First-principles data

According to r2SCAN+rVV10, the point defect Ag$_{\mathrm{Rh}}^{0}$ in Rh$_{2}$AgSe$_{4}$ [I4$_{1}$/amd] (28-atom cell) has a density of electronic states g(E) within roughly 0.4 eV on either side of the Fermi level of 0.536 states/eV per atom.

At the r²SCAN level, the point defect v$_{\mathrm{Ir}}^{0}$ in V$_{2}$IrC [P6$_{3}$/mmc] (32-atom cell) shows a density of electronic states g(E) within roughly 0.4 eV on either side of the Fermi level of 0.628 states/eV per atom.

At the r2SCAN+rVV10 level, the point defect Ni$_{\mathrm{Co}}$ in V$_{6}$MnCo [P4/mmm] (1 in 4) shows a density of electronic states g(E) within roughly 0.4 eV on either side of the Fermi level of 0.847 states/eV per atom.

According to HSE, SrPdSn3 [I4mm] has a density of electronic states g(E) within roughly 0.4 eV on either side of the Fermi level of 0.272 states/eV per atom.